Simulation summary

tetragonal cadmium phosphide, on the r2SCAN structure by r2SCAN with spin-orbit coupling => theoretical band gap 0.37 eV; vs measured: band gap 0.55 eV (tetragonal)